DFT results

TmHg (Pm-3m) / r²SCAN / density of states within about 0.2 eV of the Fermi level: 3.941 states/eV per atom / mean Fermi velocity: 1.054 10⁵ m/s / spin polarisation near the Fermi level: -87.90 % / largest spin moment on one atom: 1.469 μB
W2Fe3Al2 (R3m), Co substituting for Fe (site 3 of 3), 1 in 12 / GGA-PBEsol / substitution energy: 0.2 eV
Hf2 Se3(010) slab (C2/c, #15), 5.6 Å thick film / PET-OMat-S (machine-learned potential) / surface energy: 0.6 J/m²
Ag1 Sn2 (I4/mmm, #139), neutral V_Sn center, cell size N_atoms = 27 / BEEF-vdW / density of states within about 0.4 eV of the Fermi level: 0.417 states/eV per atom
As5 La6 Sb1 (C2/m, #12) / GGA-PBEsol / density of states within about 0.4 eV of the Fermi level: 0.209 states/eV per atom
Nb1 Sn5 (Pmma, #51), Ta_Nb center, on 1 of 4 sublattice sites / HSE06 / density of states within about 0.4 eV of the Fermi level: 0.370 states/eV per atom
ScHfPt4Si2 (Amm2) / HSE12s / density of states within about 0.4 eV of the Fermi level: 0.242 states/eV per atom
W5TaMo3 (Imm2) / MACE-MPA-0 (machine-learned potential) / transverse speed of sound in a polycrystal: 2.928 km/s / elastic Debye temperature: 386.5 K
Ag4 In8 Sr1 (C2/m, #12), neutral In_i center, cell size N_atoms = 26 / GGA-PBEsol / density of states within about 0.4 eV of the Fermi level: 0.346 states/eV per atom
Hf1 Sc1 Zn2, (110) slab, thickness ~9 Å, Ag replacing the outermost Hf atoms / HSE06 / density of states within about 0.2 eV of the Fermi level: 0.477 states/eV per atom
In1 Ni1 O3 (R3c, #161) / GGA-PBEsol / formation energy: -1.2 eV per atom
V3 W5 (Im-3m, #229), Sn_V center, on 1 of 12 sublattice sites / r²SCAN / density of states within about 0.4 eV of the Fermi level: 0.678 states/eV per atom
Ir2 Ni1 (Pnma, #62), neutral V_Ni center, cell size N_atoms = 24 / r²SCAN+SOC / density of states within about 0.4 eV of the Fermi level: 1.249 states/eV per atom
H4 La2 Te1 (R-3m, #166), neutral V_Te center, 49 atoms per supercell, pure elements as reference / PET-OMAD-S (machine-learned potential) / formation energy: 2.2 eV
Bi3 Pd12 Pt1 (P4/mmm, #123), neutral V_Pd center (site 3 of 5), cell size N_atoms = 32 / r²SCAN / mean outward shift of the defect site's first shell of neighbours: -0.029 Å / largest shift of a host atom: 0.063 Å
Al1 Ga2 Zr6, (10-10) slab, thickness: approx. 13 Å, indexing: ordered cell, substitution: Si for outermost Ga / GGA-PBEsol / work function: 3.7 eV
Al1 In1 O3(11-20) slab (R3c, #161), 10.3 Å thick film / HISS / calculated band gap: 4.4 eV
In1 Pd1 Pt1(010) slab (C2/m, #12), 4.1 Å thick film / HSE06 / calculated band gap: 0.0 eV
Ba1 Cu2 In1 (R-3m, #166), neutral O_i center, 32 atoms per supercell, pure elements as reference / SevenNet-0 (machine-learned potential) / formation energy: -3.4 eV
Bi2 Sr6 Zn1 (P-62m, #189) / r²SCAN (remark: without LO-TO splitting) / highest zone-center phonon frequency: 130 cm⁻¹
Ag1 Rh2 Zn3(110) slab (P4/mmm, #123), 8.6 Å thick film / WC / density of states within about 0.2 eV of the Fermi level: 0.418 states/eV per atom
MgZr2Sn (I4/mmm) / LDA (remark: doubtful: it includes the strain energy of another functional's geometry) / formation energy: -0.4 eV per atom
Ca1 Co1 Sb2 (P4/nmm, #129), Mn_Co center, on 1 of 8 sublattice sites / GGA-PBEsol / density of states within about 0.4 eV of the Fermi level: 0.653 states/eV per atom / spin polarisation near the Fermi level: -4.36 % / net spin moment of the cell: 5.55 μB / largest spin moment on one atom: 2.811 μB
C1 Sb2 Sc2 Y2 (I4/mmm, #139) / GGA-PBEsol / formation energy: -1.0 eV per atom
O2 Si1 (R-3, #148), Ga_Si center, 16.7% Ga substitution / PBEsol+SOC / net spin moment of the cell: 1 μB / largest spin moment on one atom: 0.339 μB / largest orbital moment on one atom, in size: 0.002 μB
Ni4 Si2 Zr3(10-10) slab (P-62m, #189), 5.4 Å thick film / HSE06 / calculated band gap: 0.0 eV
Bi1 Ir1 O4(001) slab (P2_1/c, #14), 3.7 Å thick film / vdW-DF-cx (remark: doubtful: it includes the strain energy of another functional's geometry) / surface energy: 0.9 J/m²
Ni12 Ti1 (I4/mmm, #139), Al_Ni center (12-fold site), on 1 of 24 sublattice sites / GGA-PBEsol / substitution energy: -1.6 eV
ordered Li2TlAlSe2.5S1.5 (P1, #1) / SevenNet-0 (machine-learned potential) / volume: 25 Å³ per atom
Ni1 Sc6 Zn5(010) slab (Cmmm, #65), 13.9 Å thick film / LDA / calculated band gap: 0.0 eV
Ga1 In2 Se3 (C2/m, #12), neutral V_Ga center, 36 atoms per supercell, pure elements as reference / LDA (remark: doubtful: it includes the strain energy of another functional's geometry) / formation energy: 3.3 eV
9R-BaGeO3 (R-3m) / r²SCAN / bulk modulus: 128 GPa